DFT results

PET-OMAD-S (machine-learned potential) run on SrLi2AsH (Cmcm) finished: V/N = 16.9 Å³/atom
rVV10 run on chromium sulfide (CrS2) (R3m) finished: V/N = 16.7 Å³/atom
PBEsol run on yttrium sulfide (YS2) (C2/m) finished: V/N = 22.1 Å³/atom
PBEsol run on Tl2LaInO4 (P2/m) finished: V/N = 17.0 Å³/atom